Computed values

Within SevenNet-l3i5 (machine-learned potential), LiAlSn2O6 (space group R3) (+2.4% biaxial strain in the (0001) plane, other dimensions held) is found to have an elastic strain energy of 14.03 meV/atom and an average in-plane stress (tensile positive) of 8.190 GPa.
Within DFT (PBEsol), ZrPtSi (space group Pnma) (+3% biaxial strain in the (001) plane) is found to have an elastic strain energy of 30.41 meV/atom and an average in-plane stress (tensile positive) of 9.627 GPa.
niobia (space group Pbam) (+1% uniaxial strain along [010]) was studied in CHGNet 0.3.0 (machine-learned potential) (remark: doubtful: it relaxed to a cell whose proportions differ from the given one's by over 8%), where its elastic strain energy equals 0.075 meV/atom and its σ (uniaxial, tension positive) equals 0.138 GPa.
Si2GeO6 (space group C2) (+3.6% biaxial strain in the (001) plane) was studied in rigid-ion Morse (force field), where its elastic strain energy equals 7.685 meV/atom and its average in-plane stress (tensile positive) equals 2.360 GPa.
copper(I) gallium oxide (space group Pna21) (-1.5% biaxial strain in the (100) plane, other dimensions held) was studied in PET-OMat-S (machine-learned potential), where its elastic strain energy equals 4.161 meV/atom and its average in-plane stress (tensile positive) equals -3.768 GPa.
ordered Ga0.5Al0.5P0.25As0.75 (space group P-4m2) (+1% biaxial strain in the (001) plane, other dimensions held) was studied in PET-OMAD-S (machine-learned potential), where its elastic strain energy equals 2.116 meV/atom and its average in-plane stress (tensile positive) equals 1.497 GPa.
Within DFT (PBEsol), Ga2AlAs3 (space group Imm2) (+2% biaxial strain in the (001) plane) (remark: doubtful) is found to have an elastic strain energy of 5.908 meV/atom.
Within DFT (PBEsol), TiMoCN (space group P3m1) (-3.6% biaxial strain in the (10-10) plane) is found to have an elastic strain energy of 62.17 meV/atom and an average in-plane stress (tensile positive) of -28.59 GPa.
ordered Mg0.5Zn0.5O (space group P-4m2) (+1% biaxial strain in the (001) plane) was studied in DFT (LDA), where its elastic strain energy equals 0.658 meV/atom and its average in-plane stress (tensile positive) equals 0.954 GPa.
ordered Mg0.5Zn0.5Se (space group P3m1) (+0.75% uniaxial strain along [0001]) was studied in PBEsol+D3, where its elastic strain energy equals 0.329 meV/atom and its σ (uniaxial, tension positive) equals 0.563 GPa.
Within DFT (PBEsol), rock-salt silver(I) iodide (+1.6% biaxial strain in the (001) plane) is found to have an elastic strain energy of 2.942 meV/atom and an average in-plane stress (tensile positive) of 1.055 GPa.
ordered Cd0.5Hg0.5S0.5Te0.5 (space group P2) (+1.5% biaxial strain in the (100) plane) was studied in PET-OMat-S (machine-learned potential), where its elastic strain energy equals 2.365 meV/atom and its average in-plane stress (tensile positive) equals 0.872 GPa.
Within CHGNet 0.3.0 (machine-learned potential), MnCoNi2 (space group Pmmm) (-1.5% uniaxial strain along [001]) is found to have an elastic strain energy of 1.117 meV/atom and a σ (uniaxial, tension positive) of -2.331 GPa.
Ti3Co2NiSi3 (space group Amm2) (+1.5% biaxial strain in the (001) plane) was studied in SevenNet-l3i5 (machine-learned potential), where its elastic strain energy equals 4.648 meV/atom and its average in-plane stress (tensile positive) equals 3.757 GPa.
Within PET-MAD-S 1.6 (machine-learned potential), ZrTi3Ge4Si4 (space group C2) (+1% uniaxial strain along [001], other dimensions held) is found to have an elastic strain energy of 1.387 meV/atom and a σ (uniaxial, tension positive) of 2.818 GPa.
baddeleyite-type hafnium dioxide (+1% biaxial strain in the (001) plane) was studied in PET-OMat-S (machine-learned potential), where its elastic strain energy equals 2.797 meV/atom and its average in-plane stress (tensile positive) equals 3.837 GPa.
Within PET-OMAD-S (machine-learned potential), Li3Cd (space group Fm-3m) (-1.5% uniaxial strain along [111]) is found to have an elastic strain energy of 0.610 meV/atom and a σ (uniaxial, tension positive) of -0.730 GPa.
Within PBE+D3(BJ), ordered W0.25Mo0.75S2 (space group P-6m2) (-1% biaxial strain in the (0001) plane) is found to have an elastic strain energy of 3.174 meV/atom and an average in-plane stress (tensile positive) of -2.982 GPa.
Within DFT (LDA), SnSi2CGe2 (space group P3m1) (+2% biaxial strain in the (0001) plane, other dimensions held) is found to have an elastic strain energy of 10.94 meV/atom and an average in-plane stress (tensile positive) of 4.475 GPa.
GaAlO3 (space group Cm) (-2.4% biaxial strain in the (100) plane) was studied in DFT (PBEsol), where its elastic strain energy equals 10.47 meV/atom and its average in-plane stress (tensile positive) equals -6.944 GPa.
Cs2NaAlCl6 (space group Fm-3m) (-2% biaxial strain in the (001) plane) was studied in DFT (PBEsol), where its elastic strain energy equals 3.566 meV/atom and its average in-plane stress (tensile positive) equals -1.121 GPa.
Pb3Sn2TiO9 (space group Pm) (+0.8% biaxial strain in the (001) plane) was studied in MACE-MPA-0 (machine-learned potential), where its elastic strain energy equals 0.947 meV/atom and its average in-plane stress (tensile positive) equals 1.345 GPa.
Within MACE-MPA-0+D3(BJ) (machine-learned potential), FeSi-type RuGe (+1.5% biaxial strain in the (001) plane, other dimensions held) is found to have an elastic strain energy of 8.181 meV/atom and an average in-plane stress (tensile positive) of 5.878 GPa.
cubic barium titanium oxide (+1.5% biaxial strain in the (001) plane) was studied in PET-MAD-S 1.6 (machine-learned potential), where its elastic strain energy equals 5.663 meV/atom and its average in-plane stress (tensile positive) equals 4.620 GPa.